With r²SCAN+SOC, we obtain for Hf_Cu[0] in Hf4CuZn3 (P4/mmm, #123) (32-atom supercell, referenced to the pure elements) (remark: doubtful: it includes the strain energy of another functional's geometry) an energy of formation of 1.2 eV.

With r²SCAN+rVV10, we obtain for Vac_Al[0] in Ni3CuAl2 (Cmmm, #65) (36-atom supercell, referenced to the pure elements) (remark: doubtful: it includes the strain energy of another functional's geometry) an energy of formation of 2.8 eV.

Calculations on a neutral Y-on-Sc antisite (site 2 of 2) in YSc3Al2N6 (P2/m) (24-atom cell, from the pure elements) with BLYP (remark: doubtful: it includes the strain energy of another functional's geometry) yield an energy of formation of 1.0 eV.

With rev-vdW-DF2, we obtain for B_i[0] in RuIr6Ga (P4/mmm, #123) (32-atom supercell, referenced to the pure elements) (remark: doubtful: it includes the strain energy of another functional's geometry) an energy of formation of 0.6 eV.

Calculations on Pt_Au[0] in Pt5Au4 (I4/mmm, #139) (Pt-rich environment, 27 atoms per supercell) with MACE-MPA-0 (machine-learned potential) yield an energy of formation of 0.1 eV.

Calculations on a neutral Se-on-Ga antisite in In3GaTeSe3 (Pmn21) (32-atom cell, from the pure elements) with rVV10 yield an energy of formation of 1.8 eV.

With HSE06, we obtain for Vac_Ag[0] in CsAgSiAs2 (C2/m, #12) (30-atom supercell, referenced to the pure elements) (remark: doubtful: it includes the strain energy of another functional's geometry) an energy of formation of 1.1 eV.

Calculations on a neutral Si vacancy (site 3 of 7) in SnSi13 (I-4m2) (28-atom cell, Sn-rich) with PBEsol yield an energy of formation of 2.9 eV.

Calculations on Ta_Si[0] in TaWSi (Pnma, #62) (24-atom supercell, referenced to the pure elements) with MACE-MPA-0 (machine-learned potential) yield an energy of formation of 3.1 eV.

Calculations on Vac_Sc[0] in ScZrZn2 (Fm-3m, #225) (32-atom supercell, referenced to the pure elements) with r²SCAN yield an energy of formation of 2.5 eV.

Calculations on a neutral O interstitial in V2OF4 (P-1) (28-atom cell, from the pure elements) with r²SCAN yield an energy of formation of -0.1 eV.

Calculations on In_Al[0] (site 1 of 3) in In3GaAl3P7 (Imm2, #44) (28-atom supercell, referenced to the pure elements) with PBEsol yield an energy of formation of 0.7 eV.